Sr2Ca6IrPd (Fm-3m, no. 225), neutral nitrogen in an interstitial position (N_i), 40 atoms per supercell, pure elements as reference by PBEsol => ΔEf -1.66 eV
In7As5Sb2 (Immm, no. 71), neutral vacancy on the antimony sublattice (VSb), 28 atoms per supercell, pure elements as reference by LDA (remark: doubtful: it includes the strain energy of another functional's geometry) => ΔEf 0.44 eV
Cd4HgTe5 (Cm), neutral Hg-on-Te antisite (site 5 of 5), 30-atom cell, from the pure elements by PBEsol => ΔEf 2.15 eV
Ca2Pd3Sb4 (I4/mmm, no. 139), neutral vacancy on the antimony sublattice (VSb) (next to 2 Pd), 36 atoms per supercell, pure elements as reference by r2SCAN+SOC (remark: doubtful: it includes the strain energy of another functional's geometry) => ΔEf 0.99 eV
Sr2Au3AgGa4 (P-4m2), neutral Sr vacancy, 30-atom cell, from the pure elements by r2SCAN => ΔEf 3.41 eV
IrAg2CuAl4 (P3m1, no. 156), neutral iridium-on-aluminum antisite (IrAl) (next to 3 Ir), 32 atoms per supercell, pure elements as reference by HSE06 (remark: doubtful: it includes the strain energy of another functional's geometry) => ΔEf 1.38 eV
ZrCuSn (P6_3mc, no. 186), neutral vacancy on the zirconium sublattice (VZr), 36 atoms per supercell, pure elements as reference by PBEsol => ΔEf 1.62 eV
NbRuIr2 (P4/mmm, no. 123), neutral vacancy on the iridium sublattice (VIr), 32 atoms per supercell, pure elements as reference by SOGGA (remark: doubtful: it includes the strain energy of another functional's geometry) => ΔEf 3.99 eV
SnPt3S4Se4 (P3m1, no. 156), neutral vacancy on the tin sublattice (VSn), 48 atoms per supercell, pure elements as reference by OFR2 (remark: doubtful: it includes the strain energy of another functional's geometry) => ΔEf 5.15 eV
InSnSe3, neutral tin-on-selenium antisite (SnSe) in a sheet, 30 atoms per supercell, pure elements as reference by r2SCAN => ΔEf 0.81 eV
Ba2Au (I4/mmm), neutral Ba vacancy, 27-atom cell, Ba-rich by r2SCAN => ΔEf 1.08 eV
TiMo3S4Se4 (P3m1, no. 156), neutral vacancy on the selenium sublattice (VSe) (site 1 of 4), 36 atoms per supercell, pure elements as reference by LDA (remark: doubtful: it includes the strain energy of another functional's geometry) => ΔEf 3.14 eV
Mg4ZrNb3N8 (R-3m, no. 166), neutral nitrogen interstitial (N_i), 32 atoms per supercell, pure elements as reference by r2SCAN+SOC (remark: doubtful: it includes the strain energy of another functional's geometry) => ΔEf 3.28 eV
MgScPd6 (P4/mmm, no. 123), neutral magnesium-on-palladium antisite (MgPd) (next to 8 Pd and 4 Sc), 32 atoms per supercell, pure elements as reference by HSE06 (remark: doubtful: it includes the strain energy of another functional's geometry) => ΔEf -0.78 eV
Mg2Pt4AlSi3 (P-4m2), neutral Si-on-Mg antisite, 40-atom cell, from the pure elements by r2SCAN => ΔEf 2.56 eV
TaNb7As3P5 (C2, no. 5), neutral vacancy on the arsenic sublattice (VAs) (next to 6 Nb), 32 atoms per supercell, pure elements as reference by PET-OMAD-S+D3(BJ) (machine-learned potential) => ΔEf 4.10 eV
Fr2KRuF6 (Fm-3m, no. 225), neutral vacancy on the francium sublattice (VFr), 30 atoms per supercell, pure elements as reference by r2SCAN (remark: doubtful: the run may have ended in a false, metastable or unconverged electronic or spin state) => ΔEf 3.44 eV
MgCd2S3 (Cm, no. 8), neutral vacancy on the sulfur sublattice (VS) (site 2 of 6), 36 atoms per supercell, pure elements as reference by PET-OMat-S (machine-learned potential) => ΔEf 2.65 eV
Co8Pd (I4/mmm, no. 139), neutral vacancy on the cobalt sublattice (VCo) (next to 11 Co and 1 Pd), 27-atom cell, Pd-rich growth conditions by r2SCAN => ΔEf 1.68 eV
Zr3V2Ge3 (P6_3/mcm, no. 193), neutral zirconium interstitial (Zr_i), 32 atoms per supercell, pure elements as reference by r2SCAN => ΔEf 3.68 eV
HfZr2 (P6/mmm, no. 191), neutral vacancy on the zirconium sublattice (VZr), 36-atom cell, Zr-rich growth conditions by HSE06 (remark: doubtful: it includes the strain energy of another functional's geometry) => ΔEf 2.38 eV
Sr2Ni4AlGe3 (P-4m2), neutral Ge vacancy (4-fold site), 30-atom cell, from the pure elements by PBEsol => ΔEf 2.84 eV
SnGe8Si3 (Pm, no. 6), neutral silicon-on-germanium antisite (SiGe) (site 8 of 8), 24 atoms per supercell, pure elements as reference by LDA (remark: doubtful: it includes the strain energy of another functional's geometry) => ΔEf 0.04 eV
Ga3Al5PAs7 (Pm), neutral Al vacancy (site 2 of 5), 32-atom cell, from the pure elements by PBEsol => ΔEf 4.22 eV
In12SnBi3 (P4/mmm, no. 123), neutral vacancy on the indium sublattice (VIn) (site 5 of 5), 32 atoms per supercell, pure elements as reference by PBEsol => ΔEf 0.31 eV
Mg2Pb2Se3Te (P1, no. 1), neutral vacancy on the lead sublattice (VPb) (next to 4 Se and 2 Te), 32 atoms per supercell, pure elements as reference by r2SCAN+rVV10+SOC (remark: doubtful: it includes the strain energy of another functional's geometry) => ΔEf 2.00 eV
Ba3FeO4 (R-3c, no. 167), neutral argon in an interstitial position (Ar_i), 32 atoms per supercell, pure elements as reference by PBEsol => ΔEf 3.46 eV
CaP2O4H4 (C2/c, no. 15), neutral vacancy on the phosphorus sublattice (VP), 44 atoms per supercell, pure elements as reference by vdW-DF-C09 (remark: doubtful: it includes the strain energy of another functional's geometry) => ΔEf 1.90 eV
Ge6SSe4Te (P3m1), neutral Te vacancy, 48-atom cell, from the pure elements by HSE06 (remark: doubtful: it includes the strain energy of another functional's geometry) => ΔEf 1.69 eV
MgZn4Se5 (I-4, no. 82), neutral selenium interstitial (Se_i), 30 atoms per supercell, pure elements as reference by HSE06 => ΔEf 1.93 eV
Ba6PtAu2Zn (R3, no. 146), neutral vacancy on the gold sublattice (VAu) (next to 6 Ba and 1 Pt), 30 atoms per supercell, pure elements as reference by HSE06 (remark: doubtful: it includes the strain energy of another functional's geometry) => ΔEf 1.19 eV
Sn3GeSi2N8 (R3m, no. 160), neutral vacancy on the nitrogen sublattice (VN) (next to 1 Ge), 28 atoms per supercell, pure elements as reference by PET-OMat-S+D3(BJ) (machine-learned potential) => ΔEf 1.53 eV